Computed values

With r²SCAN+U, we obtain for SrW2O6 (C2/m) (absolute temperature 300 K) a frequency below which heat is carried (50%) of 54 cm-1 and a frequency below which heat is carried (90%) of 231 cm-1.